Calculations on a two-dimensional structure of MoS$_2$ (lattice fixed to that of TaS$_2$) with DFT-PBE yield an electronic DOS in a window of about ±0.2 eV centered on the Fermi energy of 0.404 states/eV per atom. Calculations on Ag3CuNi2Sn2 in Pm with DFT (LDA) yield an electronic DOS in a window of about ±0.2 eV centered on the Fermi energy of 0.441 states/eV per atom. With DFT-PBEsol, we obtain for ordered Si$_{0.5}$Ge$_{0.2}$Sn$_{0.3}$ in R3m (P = 6 GPa) an electronic DOS in a window of about ±0.2 eV centered on the Fermi energy of 0.145 states/eV per atom. With WC, we obtain for SnGe in Pmna (+0.5% biaxial strain in the (001) plane) an electronic DOS in a window of about ±0.2 eV centered on the Fermi energy of 0.097 states/eV per atom, a total energy per atom referenced to zero strain of 0.400 meV/atom and an average in-plane normal stress (+ tensile, − compressive) of 0.407 GPa. Calculations on rock-salt AgF in Fm$\bar{3}$m with r2SCAN+SOC (remark: doubtful) yield an electronic DOS in a window of about ±0.2 eV centered on the Fermi energy of 0.068 states/eV per atom. With DFT (LDA), we obtain for NaGdGa$_6$ in P4/mmm an electronic DOS in a window of about ±0.2 eV centered on the Fermi energy of 0.531 states/eV per atom, a spin polarization ratio near the Fermi energy of -9.51 % and a largest atomic spin magnetic moment of 6.932 μ_B. Calculations on rock-salt ScS with r2SCAN+rVV10 yield an electronic DOS in a window of about ±0.2 eV centered on the Fermi energy of 0.511 states/eV per atom and an average Fermi velocity of 7.588 10⁵ m/s. With DFT-PBE, we obtain for B20 MnSi in P213 (+1% biaxial strain in the (001) plane, other dimensions held) an electronic DOS in a window of about ±0.2 eV centered on the Fermi energy of 0.610 states/eV per atom, a spin polarization ratio near the Fermi energy of -56.51 %, a largest atomic spin magnetic moment of 1.038 μ_B and an average in-plane normal stress (+ tensile, − compressive) of 4.831 GPa. Measurements on unstrained MnSi (B20, P213) find an ordered moment of 0.4 μB (for Mn, approximate, low-temperature helical phase). Calculations on Ag3In2Sn in P4/mmm (+0.75% uniaxial strain along [100]) with LAK yield an electronic DOS in a window of about ±0.2 eV centered on the Fermi energy of 0.341 states/eV per atom. Calculations on SnCdSe2 in P4/mmm with MS2 yield an electronic DOS in a window of about ±0.2 eV centered on the Fermi energy of 0.188 states/eV per atom. With LAK, we obtain for Sb$_2$B$_3$N$_5$ in R3m (ε_[0001] = +2%, uniaxial) an electronic DOS in a window of about ±0.2 eV centered on the Fermi energy of 0.300 states/eV per atom. Calculations on ordered Hf$_{0.5}$Ti$_{0.5}$Si in Cmmm with revTPSS yield an electronic DOS in a window of about ±0.2 eV centered on the Fermi energy of 0.524 states/eV per atom.